DFT results

## (010) Pt₄NiGa surface in Cmmm, 11.1-Å-thick slab
v2-sregTM results
work function Φ: 5.54 eV